Simulation summary

Within DFT (r2SCAN), O4 Sn1 Zr1 (space group Cmmm) (at T = 300 K) is found to have a lattice thermal conductivity (a) of 24 W/(m K), a lattice thermal conductivity (b) of 26 W/(m K) and a lattice thermal conductivity (c) of 39 W/(m K).